First-principles data

Hf6CoBi2 (space group P-62m), r2SCAN structure by r2SCAN + spin-orbit coupling → vF (Fermi-surface average) 3.95 ×10⁵ m/s
TiI4 adsorbed on Si/Ti-terminated C54-TiSi2(131) (axes a < b < c) by RPBE//rev-vdW-DF2 (remark: the same calculation in rev-vdW-DF2 missed its lab check; some starts fell apart, so it may be short-lived) → binding energy to the surface (negative if bound) -1.98 eV, E_form (ref. Ti(s), HI(g), H2(g)) -6.35 eV
molecule of N2 occupying an interstice of the amorphous InGaZnO4 network, site beside a cavity, molecular N2 when q = 0, no metal–N bond at either end, n-type limit with EF at the CBM, vs. N2 gas by HISS (remark: a learned potential made the glass; not checked against measurements; without dispersion; one site in one model) → charged-state formation energy (q = 0) 0.78 eV
[Fe(H2PO2)(H2O)5]²⁺(aq), octahedral, sextet, ligand bound by 1 O; ligand, in any protonation state: hypophosphite by B3LYP-D4/C-PCM with no outer waters → harmonic frequency of the highest-energy normal mode 3800 cm^-1
freestanding Hf0.5Zr0.5O2 membrane with (112) faces and 6 cation layers, derived from the tetragonal P42/nmc polymorph, indexed with a = 3.6 Å, b = 3.6 Å, c = 5.2 Å, alternating Hf/Zr layers, no adsorbates by r2SCAN on r2SCAN+rVV10 geometries (remark: not checked against measurements) → bulk energy of the parent phase with respect to monoclinic P21/c bulk 114.1 meV per cation
a-In–Ga–Zn–O with cation ratio In:Ga:Zn = 10:1:1, Zn atom (bonded to 5 O at 2.01 to 2.18 Å), quenched structure 2, no defects by r2SCAN with semicore states (remark: such values missed their lab check; a learned potential made the glass) → ⁶⁷Zn quadrupole coupling constant (C_Q) 26.7 MHz
bare tungsten(110), reaction [C5H14NSi]* + Hf(NEtMe)4 → NEtMe* + [C5H14NSi]Hf(NEtMe)3* (Hf(NEtMe)4 = tetrakis(ethylmethylamido)hafnium) at a full inhibitor layer of (dimethylamino)trimethylsilane (bound by SiMe3(NMe2) → SiC5H14N* + ½ H2; 2.0 per nm²), 1.48 nm² surface unit cell by optB88-vdW//r2SCAN+rVV10 (remark: not checked against measurements; from a constrained structure, not a true saddle; its electronic state is in doubt) → activation energy from the adsorbed state 2.59 eV
titanium nitride (TiN) (space group Fm-3m), step running along the [011] direction on the (100) facet, unreconstructed single-layer step, vicinal (5 -1 1) surface, terrace width 7.4 Å, most stable edge termination in PBEsol at mid-range chemical potentials, lowest-coordinated atom 3-fold N, excess of 0.5 N atoms per period relative to bulk plus terraces by LDA on rescaled PBEsol geometries (remark: the same calculation in r2SCAN+rVV10 missed its lab check) → step formation energy per period at chemical potentials midway between the elemental limits 1193 meV, ledge energy per unit length at the centre of the chemical potential window set by the pure elements 403.3 meV/Å, step formation energy per period in the Ti-rich limit (μ_Ti of pure Ti) 2282 meV, step formation energy per period in the N-rich limit (μ_N of pure N) 103 meV